crystal & symmetry & system & method & remark & result & experimental value \\
\hline
monoclinic AlIn₄P₃Sb₂ & Cm & tellurium replacing antimony (next to 3 Al and 1 In), 1 in every 6 substituted & PBE & doubtful: it includes the strain energy of another functional's geometry & substitution energy 0.1 eV & - \\
rhombohedral LuYO₃ & R3c & - & PBEsol & doubtful & orientationally averaged effective hole mass (harmonic average) 1.835 mₑ & - \\
W₂MoS₃Te₃ & - & free-standing 2D crystal & PBEsol & doubtful: it includes the strain energy of another functional's geometry & enthalpy of mixing from the two-dimensional end members MoSTe and WSTe of the same structure type -3.030 meV per atom & - \\
(100) D022 Al₃Ta surface & I4/mmm & film thickness 11.5 Å & PBEsol & - & electron work function 4.4 eV & Al3Ta (phase not stated): work function = 3 eV (1500 K, approximate) \\